Computed values

Within HSE06, Cs2Ag2ZrS3Se (space group P1) is found to have a computed widest DOS gap near the Fermi level E_F of 2.924 eV and a computed energy gap between occupied and unoccupied states of 2.924 eV.